[r²SCAN+rVV10] RbNa₃Ag₂Sb₂ [Pm, monoclinic]: conduction-band density-of-states effective mass = 0.28 m_e, conduction-band effective DOS at 300 K = 3.7e+18 cm^-3, gap to the next-higher conduction band = 0.61 eV, m_h = 0.65 m_e, m_h* (DOS) = 1.1 m_e, N_v at 300 K = 3e+19 cm^-3
[r²SCAN+rVV10] MnSbS₂Cl [Pnma, orthorhombic]: conduction-band density-of-states effective mass = 0.97 m_e, conduction-band effective DOS at 300 K = 2.4e+19 cm^-3, spacing of the two lowest conduction bands in the spin channel of the CBM = 0.00 eV, m_h = 2.4 m_e, m_h* (DOS) = 3.4 m_e, N_v at 300 K = 1.6e+20 cm^-3